r2SCAN meta-GGA run on FeMnBO4 in Pnma finished: total magnetic moment per atom = 0.00 Bohr magnetons per atom
HSEsol run on Cs2Si2S5 in P2_1/m finished: total magnetic moment per atom = 0.00 Bohr magnetons per atom
r2SCAN meta-GGA run on Li2Se (lithium selenide) in P6_3mc finished: total magnetic moment per atom = 0.00 Bohr magnetons per atom
r2SCAN meta-GGA run on GdAgSe2 in I4_1md finished: total magnetic moment per atom = 0.00 Bohr magnetons per atom
r2SCAN meta-GGA run on RhPdSe4 in P2/m finished: total magnetic moment per atom = 0.00 Bohr magnetons per atom
r2SCAN meta-GGA run on Ti3Mn4Li9O16 in R3 finished: total magnetic moment per atom = 0.53 Bohr magnetons per atom
r2SCAN+U run on V7O15 in C2/m (remark: the magnetic order is undecided) finished: total magnetic moment per atom = 0.23 Bohr magnetons per atom
r2SCAN meta-GGA run on La3Ga4Cl in I4/mcm finished: total magnetic moment per atom = 0.00 Bohr magnetons per atom